Computed values

HSEsol predicts that Mo_Fe in tetragonal FeRuCaSi2 (I-4m2) (site fraction 1/5) has a D(E) averaged from about 0.4 eV below to about 0.4 eV above E_F of 0.440 states/eV per atom.
r2SCAN+SOC gives the (010) surface of monoclinic AcCN2F (P21/m) (film thickness 8.2 Å) an ionization potential (IP) of 4.86 eV.
HSE06 gives a thin (11-20)-oriented layer of AlW2 (~13 Å thick ({110} of the parent cubic lattice), outermost Al replaced by Cu) a calculated energy band gap of 0.00 eV.
AM05 gives the (100) surface of LaPd5Ag2 (I4/mmm) (6.2 Å film) an E_vac − E_F of 3.89 eV.
HSE06 gives the (101) surface of YCu4Zn2 (I4/mmm) (3.9 Å film) an E_vac − E_F of 4.34 eV.
HISS gives Li6Nb2PO6 (P1) (far pair) a calculated E_gap (HOMO-LUMO) of 1.493 eV.
r2SCAN predicts that the (100) surface of tetragonal PdY5Te4 (I4/m) (film thickness 9.5 Å) has an average nearest-neighbor distance of 2.886 Å, a z_max − z_min of the slab's atomic positions of 9.151 Å and a minimum atomic pair distance r_min of 2.735 Å.
r2SCAN predicts that Ag_K in cubic FeKFr2F6 (Fm-3m) (site fraction 1/4) has a ΔE_sub of 3.97 eV.